{"formula": "Ca3Cu3Zn8", "sg": "C2/m, #12", "case": "neutral zinc monovacancy (V_Zn) (5-fold site), 28 atoms per supercell", "xc": "DFT (LDA)", "N(E) within ~0.4 eV of EF [states/eV per atom]": 0.447}